First-principles data

Formula & Space group & Theory & Atomic volume [Å^3/atom] \\
\hline
PbS$_{2}$Zn & P4/mmm & SevenNet-l3i5 (machine-learned potential) & 22.3 \\
AgPt$_{2}$ & I4$_{1}$/amd & MACE-MPA-0 (machine-learned potential) & 17.4 \\